Simulation summary

bare p(2×2) reconstruction of Ge(100), dimers buckled, reaction TiCl3* → TiCl2* + Cl* (further dissociation; following TiCl4 → TiCl3* + Cl*; the grafted Ti is bonded to two Ge of the surface), 1.28 nm² surface cell
functional: rev-vdW-DF2//r2SCAN+rVV10
remark: not checked against measurements; a state may be no true minimum
Δ_rE: 1.31 eV

molybdenum monocarbide (space group No. 187), substitutional Bi on the Mo site (Bi_Mo)
functional: RPBE on r2SCAN geometries
remark: not checked against measurements
Bi impurity formation energy, referenced to bulk Bi and bulk Mo: 7.56 eV